Computed values

According to PBEsol, the Mo–vacancy pair moving on the Au sublattice in Au (gold) (path: the lowest for long-range travel) (remark: it may have changed its form; this method missed its lab check) has a migration energy at -2% biaxial strain in the (111) plane for the most favorable orientation of 1.669 eV.